Crystal	Space group	Functional	Remark	Mixing enthalpy with respect to F-43m InP and F-43m BP [meV/atom]
InBP2	P-4m2, tetragonal	PET-OMAD-S (machine-learned potential)	doubtful: the cell and its end members may not have kept one structure	351.8